First-principles data

α-cristobalite SiO2(101) slab with 4.9 single Si–OH groups per square nanometer of surface, reaction La-O-H* + SiCl4 → La-O-SiCl3* + HCl (next cycle's ligand exchange; following O-H* + LaCp3 → O-La(C5H5)2* + CpH and then O-La(C5H5)2* + H2O → O-La(C5H5)(OH)* + CpH and then O-La(C5H5)(OH)* + H2O → O-La(OH)2* + CpH; the grafted La is bonded to two O and two OH of the surface), periodic cell with a 1.63 nm² cross section
functional: r²SCAN+rVV10
remark: the starting surface has a lower form
highest occupied level of the slab (before the step, relative to vacuum): -7.07 eV
lowest unoccupied level of the slab (before the step, relative to vacuum): -1.37 eV
highest occupied level of the slab (after the step, with any gaseous product gone, relative to vacuum): -7.48 eV
lowest unoccupied level of the slab (after the step, with any gaseous product gone, relative to vacuum): -1.75 eV

bare monoclinic HfO2(-111), reaction TiCl4 → TiCl3* + Cl* (dissociative adsorption), 1.31 nm² cell
functional: r²SCAN+rVV10
highest occupied level of the slab (before the step, relative to vacuum): -6.86 eV
lowest unoccupied level of the slab (before the step, relative to vacuum): -2.34 eV
change in the cell's outward dipole (at the transition state, from the surface before the step): -0.53 e Å

F/Si(110) at a coverage of one F on every top-layer Si atom, etch step (*Si)(*SiF)SiF2 + F2(g) → (*SiF)SiF3 + *SiF (F2 breaking the Si-Si back bond; once the site has reacted with 1 F2), periodic slab with a lateral area of 1.25 nm²
functional: r²SCAN+rVV10
remark: its k-points omit Γ, so the gap may be too wide
highest occupied level of the slab (before the step, relative to vacuum): -7.08 eV
lowest unoccupied level of the slab (before the step, relative to vacuum): -5.07 eV
highest occupied level of the slab (after the step, with any gaseous product gone, relative to vacuum): -7.19 eV
lowest unoccupied level of the slab (after the step, with any gaseous product gone, relative to vacuum): -5.19 eV

clean InAs(110) surface, etch step CH3F(g) → CH3 (on 1 As) + F (on 1 In) (CH3F breaking its C-F bond), periodic slab with a lateral area of 1.57 nm²
functional: r²SCAN+rVV10
remark: its k-points omit Γ, so the gap may be too wide
highest occupied level of the slab (before the step, relative to vacuum): -5.40 eV
lowest unoccupied level of the slab (before the step, relative to vacuum): -3.72 eV

NH2/NH-terminated β-Si3N4(10-10) (4.5 NH2/nm², 4.5 NH/nm²), etch step (*N)SiF3 + H2O(g) → *NH + SiF3(OH)(g) (H2O breaking the last Si-N back bond; once the site has reacted with 2 HF; the site also has a dative bond to *NH2), periodic slab with a lateral area of 1.32 nm²
functional: r²SCAN+rVV10
highest occupied level of the slab (before the step, relative to vacuum): -4.98 eV
lowest unoccupied level of the slab (before the step, relative to vacuum): -0.89 eV
change in the cell's outward dipole (at the transition state, from the surface before the step): -0.01 e Å

amorphous Si2N2O surface with 1.7 NH2/nm², 3.4 OH/nm² and 3.4 NH/nm², etch step (*NH)(*O)SiF2 + HF(g) + NH3(g) → (*NH)SiF3 + *OH + NH3(g) (HF breaking the Si-O back bond, with NH3 as the proton's relay; once the site has reacted with 1 HF), at the Si whose 1.62 Å bond ruptures, initially bound to F at 1.58 and 1.60 Å, O at 1.62 Å and N at 1.68 Å, lateral cell area 1.18 nm²
functional: r²SCAN+rVV10
remark: its edge-sharing tetrahedra may be unusually reactive; one patch of a glass that a learned potential made; one site of one small amorphous model; the surface is metastable, as it has a lower form
highest occupied level of the slab (after the step, with any gaseous product gone, relative to vacuum): -6.00 eV
lowest unoccupied level of the slab (after the step, with any gaseous product gone, relative to vacuum): -1.52 eV
change in the cell's outward dipole (after the step, with any gaseous product gone, from the surface before the step): -0.33 e Å